At the DFT (r2SCAN) level, V_In^0 (11-fold site) in MgIn8Bi6 [R-3, rhombohedral] (cell size N_atoms = 30) shows an average outward displacement of the defect's nearest neighbors of -0.066 angstrom and a largest atomic shift in the host crystal of 0.247 angstrom.
According to DFT (r2SCAN), V_Cr^0 (next to 2 Co, 4 Cr and 6 Hf) in HfCrCo [Amm2, orthorhombic] (cell size N_atoms = 36) has an average outward displacement of the defect's nearest neighbors of 0.001 angstrom and a largest atomic shift in the host crystal of 0.233 angstrom.
At the DFT (r2SCAN) level, Ca_Mg^0 (12-fold site) in CaMg6Cu6 [P6/mmm, hexagonal] (cell size N_atoms = 39) shows an average outward displacement of the defect's nearest neighbors of 0.069 angstrom and a largest atomic shift in the host crystal of 0.093 angstrom.
At the r2SCAN+D3(BJ) level, V_Mo^0 (site 4 of 4) in Mo4S7Te [P3m1, trigonal] (cell size N_atoms = 36) shows an average outward displacement of the defect's nearest neighbors of -0.008 angstrom and a largest atomic shift in the host crystal of 0.211 angstrom.